formula & space group & system & functional & remark & result \\
\hline
amorphous Ga-Zn mixed oxide with a molar Ga-to-Zn ratio of 2:1 & - & H atom (neighbours Ga at 1.58 Å (which has 3 O); nearest O at 2.79 and 2.84 Å) at an O vacancy holding one H (charge 0; as H on metal; the missing O was bonded to 3 Ga; nearest metals Ga at 2.2 Å, Ga at 2.3 Å, Ga at 2.4 Å, Ga at 2.7 Å and Zn at 3.0 Å) & HSE06 on r²SCAN geometries & a learned potential made the glass; this form is never the stable one in HSE06 & integrated s spin density within the atom's PAW sphere 0.008 electrons \\
CdSe & F-43m & cleavage on the (100) plane, cut between atomic planes 1.53 Å apart, with Se outermost on one side and Cd on the other & r2SCAN & - & largest site magnetic moment with the two halves pulled rigidly apart by 1.9 Å 0.24 μB; largest site magnetic moment with the two halves pulled rigidly apart by 2.6 Å 0.38 μB; largest site magnetic moment with the two halves pulled rigidly apart by 3.6 Å 0.45 μB \\
amorphous InGaZnO_x (In/Ga/Zn molar ratio 1/2/1) & - & O atom (bonded to 2 In and 1 Ga at 1.84 to 2.13 Å), melt-quench model no. 6, without defects & HSE06 on r²SCAN geometries & such values missed their lab check; a learned potential made the glass & ¹⁷O QCC (C_Q) 6.14 MHz \\
amorphous InGaZnO_x (In/Ga/Zn molar ratio 2/3/1) & - & O atom (bonded to 1 In and 3 Ga; to 3 Ga without the defect; 3.44 Å from the defect) at an O vacancy (charge +2; the missing O was bonded to 2 In and 2 Zn; nearest metals In at 1.8 Å, Zn at 2.0 Å, Zn at 2.3 Å, In at 3.0 Å and Ga at 3.3 Å) & HSE06 on r²SCAN geometries & such values missed their lab check; a learned potential made the glass & ¹⁷O QCC (C_Q) 2.98 MHz \\
ZrSi₂ & Cmcm & platinum diffusion by exchange with a vacancy, on Si's site, paired with a Si vacancy, axes c < a < b & RPBE on r²SCAN geometries & not checked against measurements & vacancy–solute binding energy, positive for attraction -0.23 eV \\
gas-phase reaction Hf(CH3O)3Cp + SiH(OSiH3)3 → Hf(Si(OSiH3)3)(CH3O)3 + CpH & - & second reactant: a molecular model of a hydride; surface modeled: silica & r²SCAN-D4//ωB97X-D3(BJ) & not checked against measurements; another of the model's groups binds in the highest saddle, which may lie too low & activation enthalpy ΔH‡ at 298 K for the singlet pathway from isolated reactants 224.2 kJ/mol \\
migration of atomic hydrogen out toward the stepped (211) face of rhodium & - & subsurface (up to 2.15 Å deep) → surface, most stable site of each, for the weakest-bound H at 9.9 atoms/nm² (7/cell), others still adsorbed & rev-vdW-DF2 & not checked against measurements; the saddle leads to a state with another adatom moved & Ea (overall, without ZPE) 0.18 eV; zero-point vibrational energy (ZPVE) correction to the barrier height 0.06 eV; frequency prefactor evaluated at 300 °C 7.1e+12 s⁻¹ \\
rutile TiO₂ & - & nickel-on-titanium substitution (Ni(Ti)), q = 0 & r2SCAN & metastable, as the same atoms form a lower defect; the ground state's spin is unsure & avg. Bader charge (6 O sites, 1.9 Å from defect center) -1.04 e; avg. Bader charge (2 Ti sites, 2.9 Å from defect center) 2.35 e; avg. Bader charge (3 Ti sites, 3.5 Å from defect center) 2.34 e; avg. Bader charge (4 O sites, 3.5 Å from defect center) -1.17 e; avg. Bader charge (2 O sites, 5.4 Å from defect center) -1.18 e \\
the reaction CCHCHCHCHC* + O* → CCHCHCHCC* + OH* on Ir(100) & - & - & RPBE//rev-vdW-DF2 & - & activation energy relative to the separately adsorbed reactants 1.10 eV \\
gaseous ZnMe(iPr) & - & name: isopropyl(methyl)zinc & binary-encounter-Bethe (BEB) theory on G0W0 levels//ωB97X-D3(BJ) & not checked against measurements & σ_ion (total, electron impact, 70 eV) 15.5 Å²; σ_ion (total, electron impact, 100 eV) 15.2 Å²; σ_ion (total, electron impact, 200 eV) 12.4 Å²; σ_ion (total, electron impact, 500 eV) 7.64 Å²; σ_ion (total, electron impact, 1000 eV) 4.77 Å² \\
gaseous Ta(OEt) & - & name: ethoxotantalum & G0W0@ωB97X-D3(BJ)//ωB97X-D3(BJ) & not checked against measurements & EB of occupied level 7 (numbered from the HOMO, degenerate levels grouped) 15.1 eV; EB of occupied level 8 (numbered from the HOMO, degenerate levels grouped) 16.8 eV; EB of occupied level 9 (numbered from the HOMO, degenerate levels grouped) 16.8 eV; EB of occupied level 10 (numbered from the HOMO, degenerate levels grouped) 21.0 eV; EB of occupied level 11 (numbered from the HOMO, degenerate levels grouped) 24.5 eV; EB of occupied level 12 (numbered from the HOMO, degenerate levels grouped) 31.0 eV \\
amorphous In-Zn mixed oxide with a molar In-to-Zn ratio of 2:1 & - & O atom (bonded to 3 In and 1 Zn; 3.95 Å from the defect) at interstitial H (charge +1; as a hydroxyl; nearest metals Zn at 2.3 Å, In at 2.6 Å, In at 2.7 Å, In at 2.7 Å and In at 2.8 Å) & LAK on r²SCAN geometries & such values missed their lab check; a learned potential made the glass; the structure isn't a minimum in HSE06 & ¹⁷O QCC (C_Q) 2.65 MHz \\